First-principles data

With r²SCAN+rVV10, we obtain for 4 Ta atoms clustered on an α-cristobalite SiO$_{2}$(101) surface having 4.9 single surface hydroxyls (one OH per Si) per nm² (lowest heaped or upright form) a shortest Ta-Ta distance within the cluster of 2.51 Å, a shortest distance to a surface O atom of 2.12 Å, a net Bader charge on the cluster of 1.24 e, a net Hirshfeld spin moment on the cluster of 0.0 μB and an adhesion energy against the free cluster frozen in this shape (positive if bound) of 2.59 eV.